Computed values

Within r²SCAN+U, orthorhombic F4LiTi (space group Cmmm) is found to have a computed least direct gap of 2.42 eV. Within r²SCAN+rVV10, trigonal CsHKP (space group P3m1) is found to have an electrons per atom (filled shells, Cs 5p) of 6.0, a band centre from the valence band top (filled shells, Cs 5p) of -9.33 eV, an electrons per atom (filled shells, K 3p) of 6.0, a band centre from the valence band top (filled shells, K 3p) of -14.64 eV, an electrons per atom (filled shells, P 3p) of 4.5 and a band centre from the valence band top (filled shells, P 3p) of -0.91 eV. tetragonal I4K2Pd (space group I4/mmm) was studied in r²SCAN+rVV10, where its electrons per atom (filled shells, K 3p) equals 6.0, its band centre from the valence band top (filled shells, K 3p) equals -13.13 eV, its electrons per atom (filled shells, Pd 4d) equals 9.2, its band centre from the valence band top (filled shells, Pd 4d) equals -1.81 eV, its electrons per atom (filled shells, I 5p) equals 5.4 and its band centre from the valence band top (filled shells, I 5p) equals -1.75 eV. trigonal C2ScTe2Y3 (space group P3m1) was studied in DFT-r2SCAN, where its permittivity at 633 nm (ε1) equals 11 and its permittivity at 633 nm (ε2) equals 9.4. Within DFT-r2SCAN, SrPt2B2C (space group I4/mmm) is found to have an absorption of a small sphere in water (400 to 700 nm) of 15 μm²/μm³ and an absorption of a small sphere in water (700 to 1350 nm) of 5.2 μm²/μm³. Within DFT-HSE06, TlUH2F8 (space group P-1) is found to have a computed least direct gap of 4.26 eV. tetragonal Ge2Sc (space group I41/amd) was studied in DFT-r2SCAN, where its states at the Fermi level equals 0.40 per eV per atom. hexagonal AuNdSb (space group P63/mmc) was studied in DFT-r2SCAN, where its wavelength (dip in reflectance) equals 670 nm and its reflectance (dip in reflectance) equals 51 %. triclinic AsAuSe4 (space group P-1) was studied in r²SCAN+rVV10, where its band centre from the valence band top (filled shells, Se 4p) equals -2.52 eV. Within r²SCAN+U, monoclinic BaO6W2 (space group C2/m) is found to have a field gradient Vzz (Ba) of -7.47 ×10²¹ V/m², a field gradient's asymmetry (Ba) of 0.41, a quadrupole coupling size (Ba) of 42.6 MHz, a highest NQR line (Ba) of 21.9 MHz, a field gradient Vzz (W) of 15.6 ×10²¹ V/m² and a field gradient's asymmetry (W) of 0.69. BNH2Br2 (space group Cmc21) was studied in r²SCAN+rVV10 shifted to the HSE06 gap, where its onset of direct absorption at 1 per μm equals 6.71 eV, its computed onset above band gap equals 0.63 eV, its onset of direct absorption at 10 per μm equals 6.92 eV, its direct absorption at 589 nm equals 0.00 per μm and its efficiency of an ideal solar cell 0.5 μm thick by direct absorption equals 0.0 %. Within DFT-r2SCAN, Nb2RhAu (space group P4/mmm) is found to have a plasma frequency of 5.97 eV, a rms Fermi velocity of 5.30 ×10⁵ m/s, a resistivity times mean free path of 7.76 ×10⁻¹⁶ Ω m², a lowest plasma frequency of 4.96 eV, a highest plasma frequency of 6.42 eV and a resistivity times mean free path along best axis of 6.70 ×10⁻¹⁶ Ω m². tetragonal Ba5Ga4Mg4 (space group I4/m) was studied in DFT-r2SCAN, where its nearest neighbours (Mg–Ga) equals 2.82 Å and its nearest neighbours (Ba–Ga) equals 3.38 Å. Within DFT-r2SCAN, rhombohedral LiO6Sr3Ta (space group R-3c) is found to have a gap slope with pressure of 5.2 meV/GPa, a computed gap slope with log volume of -0.53 eV, a computed least direct gap slope with log volume of -0.53 eV and a hydrostatic bulk modulus of 102 GPa. Within DFT-r2SCAN, orthorhombic CsIrO6U (space group Imma) is found to have a computed least direct gap of 0.12 eV. monoclinic BaNpPdTe3 (space group P21/m) was studied in r²SCAN+rVV10, where its mean Bader basin volume (Ba) equals 28.3 Å³, its mean Bader basin volume (Pd) equals 21.3 Å³, its mean Bader basin volume (Np) equals 23.4 Å³ and its mean Bader basin volume (Te) equals 42.0 Å³.